crystal	symmetry	case	functional	remark	highest zone-center phonon frequency [cm⁻¹]
intermetallic TiNiCuAl	P-3m1, trigonal	-	DFT (PBEsol)	without LO-TO splitting	377
Si20H46N2O2Zn2	P-1	-	rVV10	without LO-TO splitting	2207
intermetallic CoCu<sub>4</sub>In<sub>3</sub>	P3m1, trigonal	-	MACE-MPA-0 (machine-learned potential)	without LO-TO splitting	220
ScInAl2O6	P-3m1	-	DFT (PBEsol)	without LO-TO splitting	774
intermetallic ZrRuFeSn	F-43m, cubic	-	DFT (PBEsol)	without LO-TO splitting	225
Ta<sub>4</sub>InC<sub>2</sub>As	P-6m2, hexagonal	-	DFT (PBEsol)	without LO-TO splitting	664
TaGe	P63/mmc	-	MACE-MPA-0 (machine-learned potential)	without LO-TO splitting	223
Cd<sub>2</sub>SnSiAs<sub>4</sub>	I-42m, tetragonal	-	PET-MAD-S 1.6 (machine-learned potential)	without LO-TO splitting	378
InAl5As5Sb	Cm	-	MACE-MPA-0 (machine-learned potential)	without LO-TO splitting	345
TiAu	Pm-3m	on the lattice of WAu	EAM (force field)	without LO-TO splitting	207
Sc3AsSeS	Imm2	-	DFT (PBEsol)	without LO-TO splitting	314
intermetallic TaRhCu<sub>2</sub>Ni<sub>2</sub>	Imm2, orthorhombic	-	DFT (PBEsol)	without LO-TO splitting	425
CBrN	Pmmn, orthorhombic	at p = 1.5 GPa	rVV10	without LO-TO splitting	2159
intermetallic TaTi<sub>5</sub>Pt<sub>2</sub>	P-4m2, tetragonal	-	HSE06 hybrid DFT	without LO-TO splitting	330
intermetallic Fe<sub>2</sub>Co<sub>9</sub>Pd	P3m1, trigonal	-	MACE-MPA-0 (machine-learned potential)	without LO-TO splitting	240
intermetallic CaZrIrAl	F-43m, cubic	-	WC	without LO-TO splitting	303
hafnium molybdenum carbide (HfMo<sub>2</sub>C<sub>2</sub>)	R-3m, rhombohedral	-	MACE-MPA-0 (machine-learned potential)	without LO-TO splitting	556
In2AlN2As	P3m1	-	PET-OMAD-S (machine-learned potential)	without LO-TO splitting	710
PtNiCuAl	Pmmm	-	PET-OMat-S (machine-learned potential)	without LO-TO splitting	290
intermetallic RhNi<sub>3</sub>	Pmmn, orthorhombic	-	r2SCAN meta-GGA	without LO-TO splitting	268
Na2TiWN4	I-4	-	DFT (PBEsol)	without LO-TO splitting	980
Cd<sub>5</sub>ZnS<sub>2</sub>Te<sub>4</sub>	P3m1, trigonal	-	DFT (PBEsol)	without LO-TO splitting	302
intermetallic FeCo<sub>4</sub>Ga<sub>3</sub>	R-3m, rhombohedral	-	MACE-MPA-0 (machine-learned potential)	without LO-TO splitting	230
intermetallic Cu<sub>9</sub>In<sub>4</sub>	P-43m, cubic	at p = 7.5 GPa	PET-OMAD-S (machine-learned potential)	without LO-TO splitting	258